Calculated properties

* InBiSe3 [R3m, #160], free-standing 2D crystal, 3-layer: LDA (remark: doubtful) E_vac − E_CBM 4.83 eV
* KLaTi2O6 [I-42m], (100) surface, 11.1 Å film: GGA-PBEsol E_vac − E_CBM 3.70 eV
* CuPt-ordered Ga2PAs [R3m], (11-20) surface, 5.9 Å film: HSE06@PBE E_vac − E_CBM 4.69 eV
* ordered Ga0.5Al0.5Sb [R3m, #160], (11-20) surface, 8.7 Å thick film: HSEsol E_vac − E_CBM 3.95 eV